Computed values

CrS in P4/nmm was studied in r2SCAN meta-GGA, where its total magnetic moment per atom equals 0.00 μ_B/atom. Within DFT (PBE), SnPSe₃ in P2₁/c is found to have a mass density of 4.71 g cm⁻³, an E_compound − E_competing phases of -10 meV atom⁻¹ and an E_coh of 3.16 eV per atom. When it is measured, the density is 5.056 g/cm³ (single crystal, calculated from X-ray cell). NbTiS₂ in Imm2 (no spin) was studied in r2SCAN meta-GGA, where its mass density equals 5.58 g cm⁻³, its E_coh equals 5.63 eV per atom and its total DOS at the Fermi energy equals 0.52 per eV per atom. Within r2SCAN meta-GGA, Ga₃La₂Si in P6/mmm is found to have a mean atomic volume of 23.1 Å³ per atom. In₃Pd₄Sc in P4/mmm (no spin) was studied in DFT (PBE), where its compression modulus equals 117 GPa. TcMo₄GeB₂ in I4/mcm was studied in r2SCAN meta-GGA, where its mean atomic volume equals 12.7 Å³ per atom. CoMnGe in P6̄2m was studied in r2SCAN meta-GGA, where its mean atomic volume equals 13.1 Å³ per atom. Within DFT (PBE), Mn6ZnGaC2 in Fm-3m is found to have an E_form of -0.07 eV per atom.